Simulation summary

sapphire (Al2O3), F(O)-Hf(Al) associate, -1 charge state, S = 1/2, symmetry close to C1; DD-PBE0 on HSE06 geometries; summed spin population Σρ(Al): 0.20 electrons; summed spin population Σρ(F): 0.07 electrons; summed spin population Σρ(Hf): 0.51 electrons; summed spin population Σρ(O): 0.22 electrons
In0.5Ga0.5As (110) surface, bare before adsorption, with 16.5 × 10¹⁴ Cl atoms/cm² adsorbed, 1.46 nm² surface cell; r²SCAN+rVV10 (remark: a rebuilt layer, which a real surface needn't reach; the alloy is an ordered stand-in); mean Bader charge before modification of surface As bonded to 2 Cl of the added atoms: -0.66 e; mean Bader charge of surface As bonded to 2 added Cl, after modification: 0.95 e
MoO2Cl2* → MoOCl2* + O* on Mo(110) precovered with 3.6 C2H5/nm², surface cell area 1.12 nm²; RPBE//rev-vdW-DF2 (remark: the layer rearranges into a higher form than its reference, and a lower one may exist; it may split as it lands; the top lies below the separated reactants or products); E_a from the adsorbed reactant: -0.01 eV
[Y(SO4)(OH)(H2O)6] in water, dodecahedral, singlet, ligand bound by 1 sulfuryl O; ligand, in any protonation state: sulfate; ωB97M-V/SMD//B3LYP-D4 with no outer waters; HOMO energy: -9.863 eV; lowest unoccupied MO energy (orbital may be spatially diffuse): 0.480 eV; solvation energy ΔE_solv in implicit solvent: -337.1 kJ/mol; dipole magnitude: 21.52 D
alpha-quartz SiO2 (P3221, #154), V(O)-V(O) associate, μ_tot(q = 0) = 0 μB, μ_tot(q = -1) = 1 μB, q = 0 in a metastable atomic configuration; DD-r²SCAN (remark: such values missed their lab check); emission FWHM at 0 K for hole capture in charge state -1: 0.60 eV
2H-MoS2, Cl(S)-Se(S) associate, 2H polytype, at the measured lattice, charge +1, atom: Se with 3 Mo at 2.52 Å and 6 S at 3.18 Å, part of the defect; PBEsol ΔSCF on r²SCAN geometries (remark: such values missed their lab check, which had only other elements); Se 3d core-level shift with respect to Se_S in the 0 charge state: 0.44 eV
aqueous cleavage of the Sn-O bond of Sn(CH3)(OH)2-OSn(OH)2CH3 (a cluster model of a tin-oxo resist) by acetic acid, extra explicit waters: 3, etchant: 1 M, path: new group binds to the metal first; r²SCAN-D4/SMD//B3LYP-D4 (remark: this method missed its lab check; the change with temperature is unreliable; rough, as its top isn't a saddle; the metal has fewer neighbors than in many solids, so may react far more easily than its film; the metal may hold too few waters; ωB97M-V's barriers on metals are below measured ones; forms with a further bridge, which can be much lower, were left out); common logarithm of the transition-state theory (TST) rate per bond per second in 1 molar etchant at 80 °C: 7.3
monoclinic HfO2, N(O)-Sr(Hf) associate, charge +2, spin 1/2, on the O site with 3 Hf at a mean 2.08 Å, about C1 symmetry, nucleus: O with 1 N at 1.38 Å and 3 Hf at 2.24 to 2.37 Å, 1.38 Å from the atom with the most spin; PBEsol on HSE06 geometries; isotropic ¹⁷O HFCC: -6.57 MHz; anisotropic ¹⁷O hyperfine coupling constant b (A∥ = a + 2b): -20.9 MHz; ¹⁷O nuclear quadrupole coupling e²Qq/h: -10.9 MHz; Voronoi spin population of the atom: 0.117 electrons
Be on Ti's site in amorphous Ti38B25N37, mean over sites; DFT-r2SCAN (remark: not checked against measurements; a learned potential made the glass; some hops don't start from their lowest state; sites were chosen for an easy hop of the host's atom); energy barrier for hopping into an adjacent Ti vacancy: 0.21 eV
gas-phase ion-pair formation e⁻ + TeMe(NHtBu) → Te(NHtBu)⁺ + CH3⁻ + e⁻; r²SCAN-D4//ωB97X-D3(BJ) (remark: not checked against measurements; a ground state's spin is unsure); thermochemical threshold E_th(0 K): 9.46 eV
H_i near the SiO2/Si0.5Ge0.5(001) interface, Si0.5Ge0.5 strained to Si, 5.4 Å into the amorphous SiO2 from interface 1, bonded to 1 O at charge +1, bonded to 1 Si at charge -1, Fermi level at the VBM of Si0.5Ge0.5, against H2 molecules; DFT-HSE06 (remark: one site in one model; its depth differs with its charge; not checked against measurements); formation energy (q = +1): 1.33 eV; formation energy (q = -1): 2.20 eV
the reaction Al(CH3)3* → Al(CH3)2* + CH3* on Al/Sc-terminated Al3Sc(111) precovered with 2.5 Me-amd per nm², 2.03 nm² cell, Me-amd: N,N'-dimethylacetamidinate; harmonic transition-state theory on r²SCAN+rVV10//rev-vdW-DF2 (remark: the same calculation in rev-vdW-DF2 missed its lab check on clean surfaces' barriers; the barrier may be too high, as the path starts above the reactants' lowest state; the surface itself rearranges; the layer rearranges into a higher form than its reference, and a lower one may exist); lg(k_rev/s⁻¹) at 300 °C, site-normalised, unit coverages: 1.3; log10 of the reactive uptake coefficient at 300 °C, excluding site blocking by the layer: -4.3
wurtzite ZnO (P63mc), N on O's site next to Na on Zn's site, charge +2, C1 symmetry, atom: the defect's N, with 1 O, 2 Zn and 1 Na as neighbours; DFT-r2SCAN; largest principal self-force constant with all other atoms frozen: 59.1 eV/Å²; middle eigenvalue of the on-site force-constant matrix with all other atoms held fixed: 8.99 eV/Å²; self-force constant along the softest principal axis with the rest of the lattice frozen: 1.61 eV/Å²
m-ZrO2, Ga(Zr) defect, charge 0, spin 1/2, about C1 symmetry, nucleus: O with 1 Ga at 2.16 Å and 2 Zr at 2.28 to 2.29 Å, with the most spin; DFT-HSE06 (remark: a lower, rearranged state exists); integrated p spin density inside the atomic PAW sphere: 0.703 electrons
layered hexagonal (held flat) GaN with Mg on 25% of the cation sites and Sn on 25% of the cation sites, stress-free, one quasi-random Ga24Mg12Sn12N48 cell; HSE06 on r²SCAN+rVV10 geometries (remark: not checked against measurements); energy above the wurtzite phase: 292.7 meV per formula unit
a shorted capacitor of tetragonal (P4mm) PbTiO3 (001) between Fe(001) electrodes, 17 cation planes thick, ending in TiO2, bcc Fe strained to fit the film, abrupt single-domain model, planes counted from the interface that the polarization points away from; r²SCAN+rVV10 (remark: not checked against measurements); LDOS at E_F (cation plane 7): 0.032 per eV per cation; LDOS at E_F (cation plane 8): 0.00085 per eV per cation; LDOS at E_F (cation plane 9): 0.085 per eV per cation; LDOS at E_F (cation plane 10): 0.0018 per eV per cation; LDOS at E_F (cation plane 11): 0.18 per eV per cation; LDOS at E_F (cation plane 12): 0.0032 per eV per cation